* BaMg₂P₂ (P3̄m1, trigonal): r²SCAN (remark: without LO-TO splitting) highest optical phonon frequency at Γ 313 cm⁻¹
* Lu₃AgGa₂ (P4/mmm, tetragonal): PET-OMat-S (machine-learned potential) (remark: doubtful: it relaxed to a cell whose proportions differ from the given one's by over 8%) enthalpy of formation -0.47 eV/atom
* Sr₂Sc₂O₂S₃ (C2/m, monoclinic): PBEsol conduction-band effective mass 0.72 m₀
* CdSnSiO₅ (C2/c, monoclinic), under uniaxial strain of -1.6% in the [001] direction: r²SCAN longest Cd bond length in the first coordination shell 2.455 Å, mean transverse strain ε_trans 0.195 %
* ordered Mg₀.₄Zn₀.₆O (Cm, monoclinic): MACE-MPA-0 (machine-learned potential) lowest ω_opt(Γ) (< 0 if imaginary) 105.4 cm⁻¹
* β-beryllia, +2.4% (001) biaxial strain: PBEsol+D3(BJ) theoretical VBM–CBM gap 6.77 eV; vs measured: unstrained BeO (wurtzite, P63mc): band gap 10.63 eV (77 K, direct)
* zinc metagermanate (Amm2, orthorhombic): r²SCAN unit-cell edge length a 3.012 Å, unit cell dimension b 5.580 Å, c-axis lattice parameter 8.490 Å, D_calc 4.329 g/cm3, mean nearest-neighbour distance 1.801 Å, shortest Zn–neighbor distance in the first coordination shell 2.013 Å
* InCu (P6₃/mmc, hexagonal): rev-vdW-DF2 enthalpy of formation 0.04 eV/atom
* Hf₂CrMn₃ (R3̄m, rhombohedral): MACE-MPA-0 (machine-learned potential) G_H 57.85 GPa, Young's modulus (Voigt–Reuss–Hill average) 157.0 GPa, elastic tensor component C11 279.5 GPa, elastic tensor component C12 142.8 GPa, elastic tensor component C13 135.6 GPa, elastic tensor component C33 256.9 GPa
* ordered Ga₀.₅Al₀.₅As (P3m1, trigonal): PBEsol (remark: doubtful: two programs disagree under PBEsol) κ_L,c(300 K) 30.39 W m-1 K-1; vs measured: Ga0.5Al0.5As (alloy, F-43m): thermal conductivity 11 W/(m K) (alloy)
* ordered MgSiP₀.₅Sb₀.₅As (C2, monoclinic): r²SCAN D_calc 3.490 g/cm3, mean nearest-neighbour distance 2.395 Å, unit-cell edge length a 12.19 Å, unit cell dimension b 5.976 Å, c-axis lattice parameter 6.012 Å, β (conventional cell) 117.7 °
* K₂TeBr₄I₂ (C2/m, monoclinic): PBEsol B_0 11 GPa
* Nb₁₀PbSi (C2/m, monoclinic): r²SCAN D_calc 8.902 g/cm3, mean nearest-neighbour distance 2.821 Å, unit-cell edge length a 7.008 Å, unit cell dimension b 9.154 Å, c-axis lattice parameter 6.994 Å, β (conventional cell) 104.5 °
* ordered Mg₀.₂₅Hg₀.₁₂₅Zn₀.₆₂₅Se (P3m1, trigonal), under uniaxial strain of -1.5% in the [112̄0] direction: r²SCAN ΔE vs. the undeformed cell 1.130 meV per atom, longitudinal stress in uniaxial tension (+) or compression (−) -0.994 GPa
* CdPtSn₂O₆ (Cmmm, orthorhombic): r²SCAN longest Sn bond length in the first coordination shell 2.085 Å
* half-Heusler MgPtSn: r²SCAN unit-cell edge length a 6.297 Å, D_calc 8.995 g/cm3, mean nearest-neighbour distance 2.727 Å